First-principles data

YPaTe4 [R-3m]; r2SCANh; static εr: 25.5
In2SiSe [I-42d]; r2SCANh; static εr: 14.2
La2Ni3Rh [R-3m]; r2SCAN meta-GGA; atomic volume: 16.8 Å³/atom
BaCu2O2 [I4_1/amd]; PBE0; calculated band gap: 3.32 eV
TaSb2 [C2/m]; r2SCAN meta-GGA; bulk modulus K: 109 GPa [expt.: bulk modulus 131.2 GPa (monoclinic, third-order Birch-Murnaghan fit, high-pressure synchrotron XRD)]
Ag2HgSiSeS3 [Cm]; r2SCANh; optical dielectric constant: 6.56; lowest optical phonon frequency ω_opt(Γ): 22 1/cm; highest optical phonon frequency for q → 0 including the nonanalytic term: 532 1/cm
BaSe2S [P-42_1m]; r2SCAN's bands fitted to HSE06's (with spin-orbit coupling); electronic band gap used (HSE06 hybrid functional, spin-orbit effects included): 1.86 eV
Sr7Pb3N2 [Cmmm], (041) face; r2SCAN meta-GGA; specific surface energy: 0.67 J/m^2
FeOsSi2 [P2_1]; r2SCAN meta-GGA; mass density: 10.11 g/cc; decomposition energy ΔEd (compound minus competing phases): 56 meV atom⁻¹; atomisation energy per atom: 5.85 eV/atom; density of states at the Fermi energy: 0.28 per eV per atom
SrPd3Zn2 [P6/mmm]; r2SCAN meta-GGA; net transport spin polarization along the majority-spin direction: 0.00 %; minimum plasma frequency over all directions: 3.58 eV; intraband plasma frequency maximised over crystal directions: 7.52 eV; ρ × λ: 15.8 10⁻¹⁶ Ω m²; ρ × λ (best axis): 8.6 10⁻¹⁶ Ω m²; ρλ along the worst axis: 27.2 10⁻¹⁶ Ω m²
inverse trirutile Cr2WO6 [P4_2/mnm]; r2SCAN+U; lowest optical phonon frequency: 96 1/cm
K2TeS3 [P21/c]; r2SCAN meta-GGA; r2SCAN phonon thermal conductivity in the a direction at 300 K from Boltzmann transport theory: 0.79 W/(m·K); BTE-calculated b-direction phonon thermal conductivity κph at 300 K in r2SCAN: 0.48 W/(m·K); c-axis phonon thermal conductivity κph at T = 300 K (Boltzmann transport equation, r²SCAN meta-GGA): 0.71 W/(m·K); r2SCAN BTE mean free path Λ50 at 50% thermal conductivity accumulation at 300 K: 12.3 nm; mean κ_lat at 300 K with no phonon–isotope scattering (r2SCAN phonon BTE): 0.64 W/(m·K); four-phonon contribution to the total scattering rate of heat-carrying phonons at 300 K (BTE, r2SCAN): 13.7 %
AgAl3Sb2Te2 [P-4m2]; PBEsol, with HSE06's band energies; acoustic-phonon contribution to the hole resistivity, to the nearest 5%: 5 %; hole momentum relaxation time: 99 fs; hole mobility parallel to the c axis of a uniaxial crystal: 260 cm² V⁻¹ s⁻¹; full-matrix-element hole mobility along the axis where it is largest: 410 cm² V⁻¹ s⁻¹; p-type Seebeck coefficient magnitude predicted by that model for 10¹⁸ carriers/cm³: 340 μV K⁻¹; hole DOS effective mass from the HSE06 band structure: 0.37 mₑ
Mo5Mn [P4/mmm], (113) surface; r2SCAN meta-GGA; work function: 3.91 eV
La5IrSe4 [I4/m]; r2SCAN meta-GGA; total magnetic moment per atom: 0.00 μ_B/atom
Ga2Ti2O7 [P-1]; r2SCAN meta-GGA; orientationally averaged coefficient of linear thermal expansion αL at 300 K from fully quasiharmonic r²SCAN calculations: 6.5 ppm/°C; proportion of the positive part of the thermal expansion coefficient α at 300 K cancelled by phonons with Grüneisen parameter γ < 0, from the r2SCAN functional: 1 %
Li2PbGeO4 [I-42m]; HSE06 hybrid DFT; atomic volume: 12.1 Å³/atom
Ba4Bi2I [I-42d]; r2SCAN+rVV10; formation energy: -1.32 eV/atom
Bi2MgO5 [Pbca]; r2SCAN meta-GGA; mass density: 7.77 g/cc; decomposition energy ΔEd (compound minus competing phases): 34 meV atom⁻¹; atomisation energy per atom: 4.10 eV/atom
Pr2CdO2 [I4/mmm]; r2SCAN, with independent particles; thin-film extinction coefficient (k) at λ = 365 nm: 0.54; index of refraction of the film at 365 nm: 2.09
In3AlO6 [R3]; r2SCAN meta-GGA; mass density: 6.73 g/cc; decomposition energy ΔEd (compound minus competing phases): 61 meV atom⁻¹; atomisation energy per atom: 4.94 eV/atom
Hf6ON [R-3]; r2SCAN meta-GGA; elastic shear modulus: 89 GPa; Young's modulus E: 225 GPa
Tb4O4S3 [Amm2], start: r²SCAN; GW (G₀W₀@r2SCAN) (remark: 4f levels left out); calculated band gap: 3.80 eV
V6MnGe [P4/mmm]; r2SCAN, with independent particles; thin-film extinction coefficient (k) at λ = 248 nm: 3.07; index of refraction of the film at 248 nm: 1.69